Simulation summary

RPBE ΔSCF on r2SCAN+rVV10 geometries run on Mo(110), with half a layer of O in threefold hollows (2×1), surface O atom (bonded to 2 Mo, and to Si of the adsorbate; 0.5 Å above the adsorbate-free surface's top heavy atom) beside reacted Si(OEt)4 (split into C6H15O3Si (on Mo and O) and C2H5O (on Mo)), coverage 0.89 per nm² (remark: its lab check passed, but had no case like this; other products may be lower) finished: Fermi-referenced O 1s XPS binding energy calibrated to a single measured peak = 531.20 eV
PBEsol ΔSCF on r2SCAN+rVV10 geometries run on TiN(100) (clean surface), O atom (bonded to C, and to Ti of the surface; O-C 1.23 Å, O-surface Ti 2.13 Å) of intact adsorbed tricarbonyl(1,3-cyclohexadiene)ruthenium, areal coverage of 0.86 per square nanometer (remark: its lab check passed, but had no case like this) finished: Fermi-referenced O 1s XPS binding energy calibrated to a single measured peak = 531.99 eV
PBEsol ΔSCF on r2SCAN+rVV10 geometries run on monoclinic HfO2(-111) hydroxylated to 2.3 bridged and 2.3 terminal OH groups/nm², O atom (bonded to H and P; donating an H bond to O; O-P 1.55 Å) of intact adsorbed BuPO3H2, areal coverage of 0.76 per square nanometer (remark: its lab check passed, but had no case like this; at best metastable, as a reacted form is lower) finished: oxygen 1s ionisation energy referred to the adsorbate-free surface's vacuum level after calibration against a single measured line = 537.34 eV, O 1s chemical shift referenced to the substrate's own O 1s line = 1.99 eV
PBEsol ΔSCF on r2SCAN+rVV10 geometries run on SiO2(101) (α-cristobalite, single SiOH: 4.9 nm⁻²), surface O atom (bonded to H and Si, and to Hf of the adsorbate; 0.2 Å below the adsorbate-free surface's top heavy atom) beside the adsorbed product of the step O-Hf(MeCp)2(OMe)* + O3 → O-Hf(MeCp)(OMe)(MeCpO3)* (earlier: Hf(MeCp)2Me(OMe) binds at O-H and loses Me as CH4), areal coverage of 0.61 per square nanometer (remark: its lab check passed, but had no case like this; the product may have lower forms) finished: oxygen 1s ionisation energy referred to the adsorbate-free surface's vacuum level after calibration against a single measured line = 538.85 eV, O 1s chemical shift referenced to the substrate's own O 1s line = 0.91 eV
PBEsol ΔSCF on r2SCAN+rVV10 geometries run on hydroxylated monoclinic ZrO2(-111), with 4.5 bridging OH per nm², O atom (bonded to H and C, and to Zr of the surface; donating an H bond to O) of intact adsorbed acetylacetone (enol), coverage 0.75 per nm² (remark: its lab check passed, but had no case like this; at best metastable, as a reacted form is lower; a bond of the surface opens) finished: oxygen 1s ionisation energy referred to the adsorbate-free surface's vacuum level after calibration against a single measured line = 537.68 eV, O 1s chemical shift referenced to the substrate's own O 1s line = 2.86 eV
RPBE ΔSCF on r2SCAN+rVV10 geometries run on gaseous tetracarbonylnickel (Ni(CO)4), O atom (bonded to C; one of 4 alike), one molecule in free space (remark: its lab check passed, but lacked some of these elements) finished: vacuum-referenced O 1s core-level binding energy calibrated against one experimental peak = 540.08 eV, O 1s core-level shift with respect to O bound to 2 H atoms in gaseous H2O = 0.18 eV
r2SCAN ΔSCF on r2SCAN+rVV10 geometries run on Ta2O5 (amorphous, 4.7 surface OH per nm²) (remark: its lab check passed, but had no case like this; one small patch, and a learned potential made the glass; the surface is metastable, as it has a lower form) finished: O 1s core-electron binding energy (CEBE) in the slab interior at ~6 Å depth, referred to vacuum and anchored to one measured line = 535.23 eV
HSE06 ΔSCF on r2SCAN+rVV10 geometries run on Si(100)-(2×1) slab with one NH2 at the same end of every dimer in a row and one H at the opposite end, O atom (in C2H4O2; bonded to H and C) of reacted acetic acid (inserted into a surface Si-Si bond), areal coverage of 0.85 per square nanometer (remark: other products may be lower) finished: oxygen 1s ionisation energy referred to the adsorbate-free surface's vacuum level after calibration against a single measured line = 536.86 eV